* La2S2Se (Immm): PET-OMat-S+D3(BJ) (machine-learned potential) average volume per atom 32.4 Å^3/atom
* La2Zn2AsSbO2 (P4mm), +0.8% biaxial strain in the (001) plane: r2SCAN computed bandgap energy 0.40 eV
* Pt3Se2Te4 (R3): SCAN+rVV10 average volume per atom 23.0 Å^3/atom
* CaCu2In (Fm-3m): r2SCAN-L N(E) within ~0.2 eV of EF 0.461 states/eV per atom, average electron speed at the Fermi level 7.449 10⁵ m/s